We ran HSE06 on a neutral missing iridium atom (next to 3 Cu and 9 Ir) in Ir3Cu (C2/m) (supercell of 36 atoms, under iridium-rich conditions) (remark: doubtful: it includes the strain energy of another functional's geometry) and found that its formation energy is 2.5 eV.

We ran r2SCAN on a neutral native lanthanum interstitial in La6Ge2Te3S (P-1) (36-atom cell, μi = μi(pure element)) and found that its formation energy is 3.5 eV.

We ran PBEsol on a neutral O vacancy in LaCoPoO6 (P312) (27-atom cell, from the pure elements) and found that its formation energy is 1.9 eV.

We ran r²SCAN+rVV10 on a neutral Rb vacancy (site 3 of 3) in Rb3KCu2P2 (Pm) (32-atom cell, from the pure elements) (remark: doubtful: it includes the strain energy of another functional's geometry) and found that its formation energy is 1.1 eV.

When a neutral native carbon interstitial in Nb4AuZnC2 (P-6m2) (32-atom cell, μi = μi(pure element)) is calculated with PET-OMAD-S (machine-learned potential), the formation energy is 1.1 eV.

We ran PBEsol on a neutral missing aluminum atom in TaCu2Al (P4/mmm) (32-atom cell, μi = μi(pure element)) and found that its formation energy is 2.0 eV.

When a neutral missing oxygen atom (6-fold site) in Mg6TiO8 (Fm-3m) (30-atom cell, μi = μi(pure element)) is calculated with HSE06 (remark: doubtful: it includes the strain energy of another functional's geometry), the formation energy is 7.1 eV.

When a neutral missing tin atom (next to 2 Ge and 2 Sn) in Si2GeSn (Pmm2) (32-atom cell, μi = μi(pure element)) is calculated with PET-MAD-S 1.6 (machine-learned potential), the formation energy is 0.7 eV.

We ran HSE06 on a neutral missing selenium atom (next to 3 Cd and 3 Pb) in Pb2CdSnSe4 (R-3m) (32-atom cell, μi = μi(pure element)) and found that its formation energy is 2.4 eV.

We ran PET-OMat-S+D3(BJ) (machine-learned potential) on a neutral missing hydrogen atom (site 1 of 2) in KCuH2 (C2/m) (32-atom cell, μi = μi(pure element)) and found that its formation energy is 1.2 eV.

When a neutral missing gallium atom in MgPd2Ga (P4/mmm) (32-atom cell, μi = μi(pure element)) is calculated with HSE06 (remark: doubtful: it includes the strain energy of another functional's geometry), the formation energy is 2.0 eV.

We ran rev-vdW-DF2 on a neutral missing palladium atom (site 3 of 3) in La2Pd4Ga3Si (C222) (30-atom cell, μi = μi(pure element)) (remark: doubtful: it includes the strain energy of another functional's geometry) and found that its formation energy is 1.8 eV.

When a neutral nickel antisite on the zinc site in HfNi2ZnAl4 (I4/mmm) (32-atom cell, μi = μi(pure element)) is calculated with SevenNet-0 (machine-learned potential), the formation energy is -0.2 eV.

When a neutral In vacancy (site 3 of 5) in Ba2In7Al (P-4m2) (30-atom cell, from the pure elements) is calculated with HSE06 (remark: doubtful: it includes the strain energy of another functional's geometry), the formation energy is 0.7 eV.

We ran OFR2 on a neutral missing gallium atom (site 2 of 3) in InGa5AsSb5 (P2) (24-atom cell, μi = μi(pure element)) (remark: doubtful: it includes the strain energy of another functional's geometry) and found that its formation energy is 2.2 eV.

We ran PET-OMat-S (machine-learned potential) on a neutral Sc vacancy (next to 1 Al, 7 Mg and 6 Sc) in Mg5Sc6Al (Cmmm) (36-atom cell, from the pure elements) and found that its formation energy is 1.3 eV.

We ran r²SCAN+D3(BJ)-ATM on a neutral interstitial lithium atom in Cs3H2F (P-3m1) (24-atom cell, μi = μi(pure element)) and found that its formation energy is 1.1 eV.

When a neutral missing molybdenum atom (next to 7 Mo and 7 Nb) in Nb3Mo4 (R3m) (supercell of 28 atoms, under molybdenum-rich conditions) is calculated with HSE06 (remark: doubtful: it includes the strain energy of another functional's geometry), the formation energy is 5.2 eV.

When a neutral titanium antisite on the zirconium site (site 2 of 2) in Hf2Zr2TiS10 (Cm) (30-atom cell, μi = μi(pure element)) is calculated with SevenNet-0+D3(BJ) (machine-learned potential), the formation energy is 0.7 eV.

We ran PET-OMat-S (machine-learned potential) on a neutral missing sulfur atom (site 4 of 4) in KV5S8 (C2/m) (28-atom cell, μi = μi(pure element)) (remark: doubtful: the cell, or its vacuum, may be too small for this result) and found that its formation energy is 1.8 eV.

We ran r2SCAN on a neutral native tantalum interstitial in Ta2NbMoSe8 (Imm2) (24-atom cell, μi = μi(pure element)) (remark: doubtful: it includes the strain energy of another functional's geometry) and found that its formation energy is -0.8 eV.

We ran r2SCAN on a neutral missing silver atom in Ba2AgB2O6 (C2/m) (66-atom cell, μi = μi(pure element)) and found that its formation energy is 1.0 eV.

We ran PBEsol on a neutral interstitial hydrogen atom in InBi (I4/m) (supercell of 24 atoms, under indium-rich conditions) and found that its formation energy is 0.5 eV.

When a neutral platinum antisite on the selenium site (site 3 of 4) in a sheet of Hf2PtSe4Te2 (27-atom cell, μi = μi(pure element)) is calculated with WC (remark: doubtful: it includes the strain energy of another functional's geometry), the formation energy is 1.8 eV.